Computed values

[HSE03] CdHgZn2P2BrCl (space group Cm) (remark: doubtful: it includes the strain energy of another functional's geometry): energy of mixing ΔE_mix (reference states: CdHgZn2P2Br2 and CdHgZn2P2Cl2, both in space group Pmm2) = 0.846 meV per atom